First-principles data

Bi₂Sn₃ (space group R-3m) by r2SCAN+rVV10 -> density 7.24 g/cm³, energy above competing phases 27 meV/atom, cohesive energy 3.07 eV/atom, states at Fermi level 0.08 per eV per atom
HgAuCs (space group Pnma) by DFT-r2SCAN -> formation energy -0.28 eV per atom
Mg3Co9Si16O39(CN)F9 (space group P1) by r2SCAN+U (remark: the magnetic order is undecided) -> largest atomic moment 2.64 μB, magnetisation 0.27 T, lead of parallel spins over the best other order 0.0 meV per magnetic atom
AuZn (space group P213) by DFT-r2SCAN -> formation energy -0.23 eV per atom; vs experimental value: AuZn (Pm-3m): formation enthalpy = -46.1 kJ/mol, or -0.239 eV/atom (298 K)
Pd₂NiCo (space group I4/mmm) by PBEsol+DMFT at 600 K with a fixed double counting, paramagnetic -> paramagnet's gap by DMFT 0.0 eV, largest instantaneous local moment along one axis by DMFT 1.99 μB, paramagnet's largest lasting local moment along one axis by DMFT 1.84 μB
Rh₂FeMgSc₂ (space group P-3m1) by DFT-PBEsol -> largest atomic moment 1.38 μB, magnetisation 0.14 T, size of the spin polarisation at Fermi level 73 %, lead of parallel spins over the best other order 11 meV per magnetic atom
L21 SnFeNi₂ by DFT-r2SCAN -> bulk modulus 168 GPa
Fe₂Zn₅Cd₂S₁₀ (space group Pma2) by r2SCAN+rVV10 -> volume 20.9 Å³ per atom
WCu₃Se₅ (space group P-3) by r2SCAN+rVV10 -> energy above competing phases 13 meV/atom, cohesive energy 4.13 eV/atom, states at Fermi level 0.43 per eV per atom
Mo₂NiO₇ (space group P-1) by r2SCAN+U+rVV10 -> calculated band gap 2.01 eV
Mo₉O₂₆ (space group P2/c) by r2SCAN+U (remark: the magnetic order is undecided) -> largest atomic moment 0.20 μB, magnetisation 0.00 T, lead of parallel spins over the best other order 0.0 meV per magnetic atom
Ti₂BiO₅ (space group P-1) by r2SCAN+U+rVV10 -> density 6.14 g/cm³, energy above competing phases 53 meV/atom, states at Fermi level 0.03 per eV per atom
Al₅CrTa₁₂C₆ (space group P-62m) by DFT-PBEsol -> largest atomic moment 1.16 μB, magnetisation 0.03 T, size of the spin polarisation at Fermi level 15 %, lead of parallel spins over the best other order 4 meV per magnetic atom
SrMnO₄B (space group Pnma) by r2SCAN+U -> shear modulus 52 GPa, Young's modulus 134 GPa
Bi₃Mg₆As (space group R-3) by HSE06 with spin-orbit coupling -> calculated band gap 0.37 eV
RuTi₃O₈ (space group Immm) by r2SCAN+DMFT at 600 K, paramagnetic -> largest instantaneous local moment along one axis by DMFT 2.03 μB, paramagnet's largest lasting local moment along one axis by DMFT 1.67 μB